Calculated properties

Crystal & Space group & System & Theory & Remark & Zn 2p XPS chemical shift relative to the defect-free host [eV] \\
\hline
IGZO & No. 10 & Zn–Al complex (Zn$_\text{Ga}$–Al$_\text{Ga}$), Ga and Zn ordered in rows, charge -1, atom: Zn with 5 O at 1.98 to 2.37 Å, part of the defect & HSE06 ΔSCF on r2SCAN geometries & such values missed their lab check, which had only other elements & -0.54 \\